compound, system, functional, shortest bond from adsorbate C to surface Hf [Å], shortest bond from adsorbate H to surface Hf [Å], shortest bond from adsorbate B to surface O [Å], largest change in B-C bond length on adsorption [Å], largest change in C-H bond length on adsorption [Å]
"BMe3 adsorbed on hydroxylated monoclinic HfO2(-111), with 2.3 terminal OH and 2.3 bridging OH per nm²", "coverage 0.76 per nm², intact", r2SCAN+rVV10, 2.90, 2.34, 1.64, 0.057, 0.014